compound  space group  functional  result
lithium zinc arsenide (LiZnAs)  P63mc  PBEsol+D3(BJ)  heat of formation -0.50 eV per atom
silver tantalum selenide AgTaSe3  Cmcm  PET-OMat-S (machine-learned potential)  K_0 66 GPa
indium gallium selenide In3GaSe4  R3m  r²SCAN+D3(BJ)  cell parameter a 3.951 Å; length of lattice vector c 50.16 Å; theoretical density 5.362 g/cm³; mean nearest-neighbour distance 2.599 Å; minimum first-shell distance around Ga 2.521 Å; maximum first-shell bond length around gallium 2.615 Å
As2OS2  Cmc21  HSE06+D3(BJ)  calculated VBM–CBM gap 1.64 eV